| crystal | symmetry | system | method | result |
|---|---|---|---|---|
| Mg$_{4}$YPt$_{2}$ | P4$_{2}$/mnm, tetragonal | neutral antisite Mg on the Y sublattice, 28 atoms per supercell | HSE06 hybrid DFT | density of states within about 0.4 eV of the Fermi level 0.389 states/eV per atom |
| Sn4Ga2Mn6Y | P6/mmm | - | GGA-PBEsol | density of states within about 0.4 eV of the Fermi level 0.787 states/eV per atom; spin polarisation near the Fermi level -6.71 %; largest spin moment on one atom 2.257 μB |